With HSE06 on r²SCAN geometries, we obtain for a Ga atom (bonded to 5 O at 1.87 to 2.04 Å) in a-InGaO (In:Ga = 2:1) (non-defective cell, melt-quench realization 4) (remark: such values missed their lab check; a learned potential made the glass) a quadrupole interaction constant C_Q of the ⁷¹Ga nucleus of 15.1 MHz.
Calculations on a Ga atom (bonded to 4 O at 1.81 to 1.90 Å) (the higher in coupling of 2 such) in a-InGaO (In:Ga = 1:2) (non-defective cell, melt-quench realization 6) with HSE06 on r²SCAN geometries (remark: such values missed their lab check; a learned potential made the glass) yield a quadrupole interaction constant C_Q of the ⁷¹Ga nucleus of -15.5 MHz.